We ran hybrid DFT (HSE06) on SeO2 (space group P212121) and found that its theoretical smallest direct band-gap energy E_g,dir is 4.81 eV and its theoretical band-gap energy (incl. SOC) is 4.75 eV. When Ba4Sn3MoO12 (space group No. 139) is calculated with r2SCAN+U, the m_n* parallel to the (001) plane is 8.1 m0 and the effective electron mass in the c direction is 23 m0. We ran DFT (r2SCAN) on Ca2Cu3Zn2 (space group No. 12) and found that its volume-normalized absorption cross section of a small nanosphere in water (400–700 nm) is 32 μm²/μm³ and its volume-normalized absorption cross section of a small nanosphere in water (700–1350 nm) is 3.8 μm²/μm³. When sodium orthoniobate (Na3NbO4) (space group No. 13) is calculated with DFT (r2SCAN), the n(Nb 4d) per atom summed over filled states is 2.6, the mean energy of the filled niobium 4d states measured from the valence band edge is -2.99 eV, the n(O 2p) per atom summed over filled states is 5.1 and the mean energy of the filled oxygen 2p states measured from the valence band edge is -1.49 eV. We ran r2SCAN+U on Mn5(AsO4)3Cl (space group P63/m) and found that its conduction-band density-of-states effective mass is 0.39 m0, its effective density of states in the conduction band at 300 K is 6e+18 cm⁻³, its ΔE to next CB (same spin) is 1.76 eV, its effective mass of a hole (m*_h) is 1.3 m0, its density of states effective mass of holes is 5.6 m0 and its valence band effective density of states N_v at 300 K is 3.3e+20 cm⁻³. We ran DFT (r2SCAN) on TiRhZn (space group No. 99) and found that its largest local spin moment inside an integration sphere is 0.62 μB. We ran hybrid DFT (HSE06) on FrCuCmS3 (space group No. 63) and found that its theoretical single-spin-channel band gap is 3.97 eV. We ran r2SCAN+rVV10 on CsAuAmSe3 (space group Cmcm) and found that its shortest Au–Se bond length is 2.53 Å, its shortest Am–Se bond length is 2.85 Å and its shortest Cs–Se bond length is 3.60 Å. We ran r2SCAN+SOC on Ca2CdBr6 (space group No. 12) and found that its spin splitting ΔE_VB is 0.00 meV, its valence-band linear Rashba/Dresselhaus spin-splitting coefficient is 0.00 eV Å, its CB spin splitting is 0.00 meV and its conduction band spin splitting parameter α_c is 0.00 eV Å. We ran DFT (r2SCAN) on WMn5 (space group No. 216) and found that its n(W 5d) per atom summed over filled states is 5.2, its occupied W 5d band center relative to the Fermi level is -2.58 eV, its n(Mn 3d) per atom summed over filled states is 5.8 and its occupied Mn 3d band center relative to the Fermi level is -2.54 eV. We ran r2SCAN+SOC on CsCuS4 (space group No. 2) and found that its spin splitting ΔE_VB is 0.00 meV, its valence-band linear Rashba/Dresselhaus spin-splitting coefficient is 0.00 eV Å, its CB spin splitting is 0.00 meV and its conduction band spin splitting parameter α_c is 0.00 eV Å. When MgAu3Sn (space group No. 59) is calculated with DFT (r2SCAN), the g(E_F) is 0.31 per eV per atom.